Computed values

HSE06 hybrid DFT run on monoclinic ZrO2 in P21/c, interstitial Zr, charge +1, spin 1/2, about C1 symmetry, nucleus: O with 4 Zr at 2.13 to 2.26 Å, 4.7 Å from the atom with the most spin finished: isotropic ¹⁷O HFCC = -5.55 MHz, anisotropic ¹⁷O hyperfine coupling constant b (A∥ = a + 2b) = -2.29 MHz, ¹⁷O quadrupole coupling constant = -0.61 MHz, nuclear quadrupole coupling asymmetry η = 0.81, ∫(ρ↑ − ρ↓) dV over the atom's Voronoi cell = 0.017 electrons, spin-up minus spin-down s occupation in the atom's PAW sphere = 0.001 electrons
optB88-vdW//rev-vdW-DF2 run on the reaction Ti(CH3CH(CH3)O)2* + H* → Ti(CH3CH(CH3)O)* + CH3CH(CH3)OH* on Si-terminated C49-TiSi2(021) (axes a < c < b) (remark: the same calculation in rev-vdW-DF2 missed its lab check; the surface itself rearranges; only an estimate, as no saddle converged) finished: activation barrier with respect to the separately adsorbed reactants = 1.68 eV
r²SCAN on r²SCAN+rVV10 geometries run on gaseous silylene (SiH2), Si atom (bonded to 2 H), isolated-molecule calculation finished: ground-state Bader charge of Si = 1.31 e, final-state Bader charge of Si, including the core-hole charge = 1.23 e
PBE0-D3(BJ)/SMD//B3LYP-D4 run on Si–Cl bond cleavage by F⁻ in Si(SiH3)3–Cl (a cluster model of halogen-etched silicon) in aqueous solution, 1 further explicit water, etchant at 1 mol/L, associative path (remark: this method missed its lab check; rough, as its top isn't a saddle; with so few waters the separated reactants lie too high, so the etchant seems too reactive) finished: Δ‡G at 25 °C (greatest increase from the reactants or any preceding local minimum) = 40.1 kJ mol⁻¹, common logarithm of the transition-state theory (TST) rate per bond per second in 1 molar etchant at 25 °C = 5.8
r2SCAN meta-GGA run on CaF2 in Fm-3m, Na on Ca's site, in its lowest form at each charge (remark: not checked against measurements) finished: (−/0) CTL above the VBM = 0.25 eV, pressure coefficient of the (0/-1) transition level relative to the valence band maximum = 6 meV/GPa, pressure coefficient of EC − ε(0/-1) = 61 meV/GPa
HSE06 hybrid DFT run on diamond cubic Si, substitutional chlorine dopant, q = +2, S = 1/2, approximately C_2v symmetry finished: net unpaired spin on all chlorine atoms combined = 0.05 electrons, net unpaired spin on all silicon atoms combined = 0.94 electrons
RPBE//rev-vdW-DF2 run on AlHCl(a) → AlH(a) + Cl(a) on the W(110) facet (remark: this method puts whole depositions too far uphill) finished: ΔEr (each adsorbed species calculated separately) = 0.45 eV
r2SCAN meta-GGA run on AsGa in F-43m, No. 216, interstitial Zn at the core of the 90° Shockley partial dislocation with As core atoms, Burgers vector 1/6⟨112⟩, line along ⟨110⟩, glide plane (111), core structure: glide set, with the double-period reconstruction, one defect per 16.0 Å of line finished: d_min(Zn–X) in bulk, X = any neighboring atom, charge state +2 = 2.51 Å, Löwdin atomic charge on Zn in the bulk (q = +2) = 1.40 e
LAK + Landauer transport run on P at the Σ3(111)[1-10] coherent twin boundary in fcc Ir, occupying Ir lattice sites, 3.12 solutes per nm² (remark: the same calculation in r2SCAN missed its lab check on pure metals' clean boundaries; may not be converged) finished: excess specific resistance relative to the clean boundary = 0.314 fΩ m², RA product = 0.414 fΩ m², average electron reflection coefficient = 43.4 %, area-normalized Landauer conductance = 1.049 ×10¹⁵ S/m²
B2GP-PLYP-D3(BJ)//ωB97X-D3(BJ) run on the gas-phase dissociative ionization e⁻ + AsFCl2 → AsFCl⁺ + Cl + 2 e⁻ (remark: not checked against measurements) finished: thermochemical threshold Eth(0 K) = 12.04 eV
DFT (PBEsol) run on C in Fd-3m, Cl on C's site, charge +1 (remark: from a small supercell, whose images affect the defect strongly) finished: radial distance R of the 3 nearest C atoms from Cl = 1.74 Å, d(Cl–C) for the 4th nearest C atom = 2.01 Å
RPBE//rev-vdW-DF2 run on SiClF adsorbed on Si-terminated TaSi2(10-12) (remark: the same calculation in rev-vdW-DF2 missed its lab check) finished: formation energy ΔEf with respect to gaseous HF, SiH4, HCl and H2 = -1.82 eV